| Compound | System | Method | Remark | Arrhenius parameter Ea for the forward rate constant at 250 °C [eV] | log10 of the forward rate coefficient in s⁻¹ at 250 °C | log10(k_−1/s⁻¹) for the reverse step at 250 °C | EA (Arrhenius) for volatile product desorption at 250 °C [eV] | log10 of the first-order rate constant for desorption of the gaseous product in s⁻¹ at 250 °C |
|---|---|---|---|---|---|---|---|---|
| amorphous HfO2 with 6.7 OH/nm² | reaction C6H5S* + H* → PhSH at a full inhibitor layer of benzenethiol (bound by PhSH + OH* → C6H5S* + H2O; 4.2 per nm²), 1.19 nm² surface unit cell | transition-state theory on optB88-vdW//r2SCAN+rVV10 | r2SCAN+rVV10 missed its lab check on layers' densities and losses; one patch of a glass that a learned potential made | 0.37 | 9.4 | 9.9 | 1.24 | 6.1 |
| amorphous Al2O3 with 7.2 OH per nm² | reaction C4H11OSi* + H* → C4H12OSi at a full inhibitor layer of butylsilane (bound by SiH3(nBu) + H* → SiC4H11* + H2; 2.7 per nm²), 1.11 nm² cell | transition-state theory on ωB97M-V//r2SCAN+rVV10 | r2SCAN+rVV10 missed its lab check on layers' densities and losses; one patch of a glass that a learned potential made; the reference surface relaxed to a lower form; the slab has a lower form | 0.46 | 8.6 | 11.3 | 1.38 | 5.5 |